Compound; Space group; Method; Result
MnCo4Ge6 (manganese cobalt germanide); I-42m; DFT-r2SCAN; "avg. Bader vol. (Mn) 12.9 Å^3; avg. Bader vol. (Co) 12.2 Å^3; avg. Bader vol. (Ge) 16.1 Å^3"
C17H21NO; P-1; r²SCAN+rVV10 shifted to the HSE06 gap; "refractive index (589 nm, 42° from c) 1.60; refractive index at 589 nm in a direction 27° from the b axis 1.84; RI at 589 nm (vibration direction 31° from a) 1.90"
ABW-type CsZnPO4; P21/c; DFT-r2SCAN; electron band mass 0.47 m0
C19H14NP; P-1; r²SCAN+rVV10; "average net Bader charge per C atom -0.07 e; average net Bader charge per H atom 0.07 e; average net Bader charge per P atom 1.70 e; average net Bader charge per N atom -1.27 e"